DFT results

Formula  System  Method  Remark  Mean d(O-Al) of the bonds to the surface [angstrom]  Mean net Bader charge of the largest adsorbed fragment per molecule [e]  Δμ per cell vs. the uninhibited surface (positive for positive end outward) [e Å]
a-Al2O3 with a surface OH coverage of 7.2 per nm²  inhibitor layer of butyltrihydroxysilane (bound by Si(nBu)(OH)3 + OH* → SiC4H11O3* + H2O), lateral cell area 1.11 nm², 0.9 molecules per square nanometre  r2SCAN+rVV10  one patch of a glass that a learned potential made; sensitive to the site; the slab has a lower form  1.73  -0.90  0.03